First-principles data

Bi2LaO4I (P4/mmm, no. 123); GGA-PBE; energy relative to competing phases -60 meV/atom